the gas-phase dissociative electron attachment e⁻ + Htriaz → (CH3)2CHNHNNC(CH3)2 + H⁻ (parent molecule: 1,3-diisopropyltriazene) was studied in ωB97M-V//ωB97X-D3(BJ) (remark: not checked against measurements), where its thermochemical threshold at 0 K equals 2.48 eV.

Within PBE0-D3(BJ)//ωB97X-D3(BJ), the gas-phase dissociative electron attachment e⁻ + BEt → B + C2H5⁻ (remark: not checked against measurements) is found to have a thermochemical threshold at 0 K of 4.07 eV.

Within r2SCAN-D4//ωB97X-D3(BJ), electron-attachment-induced dissociation of gaseous HfBr into Br⁻ and a neutral hafnium atom (remark: not checked against measurements; an atom's spin-orbit lowering may be too small) is found to have a thermochemical threshold at 0 K of 1.09 eV.

Within B2GP-PLYP-D3(BJ)//ωB97X-D3(BJ), the gas-phase dissociative electron attachment e⁻ + TiCpBr3 → TiBr3⁻ + Cp (remark: not checked against measurements) is found to have a thermochemical threshold at 0 K of 1.47 eV.

Within B2GP-PLYP-D3(BJ)//ωB97X-D3(BJ), the gas-phase dissociative ionization e⁻ + GeH3Me → GeH3⁺ + CH3 + 2 e⁻ (remark: not checked against measurements) is found to have a thermochemical threshold at 0 K of 11.18 eV.

Within r2SCAN-D4//ωB97X-D3(BJ), the gas-phase dissociative ionization e⁻ + TaF4(NHtBu) → TaF4 + NHtBu⁺ (rearranged) + 2 e⁻ (remark: not checked against measurements) is found to have a thermochemical threshold at 0 K of 8.95 eV.

the reaction MoO2(NH2)(g) + e⁻ → MoO(NH2)⁺(g) + O(g) + 2e⁻ was studied in r2SCAN-D4//ωB97X-D3(BJ) (remark: not checked against measurements), where its thermochemical threshold at 0 K equals 14.51 eV.

Within PBE0-D3(BJ)//ωB97X-D3(BJ), the gas-phase dissociative electron attachment e⁻ + B(OEt)2 → B(OEt)⁻ (as loosely held pieces) + OEt (remark: not checked against measurements; a structure keeps a stray imaginary mode) is found to have a thermochemical threshold at 0 K of 2.83 eV.